Simulation summary

Sc3Se2S2 (#12)
functional: DFT-r2SCAN
theoretical band gap: 0.00 eV

Cu2Ga2SeS3 (#5), (20-1) facet
functional: DFT-r2SCAN
surface energy: 0.54 J/m2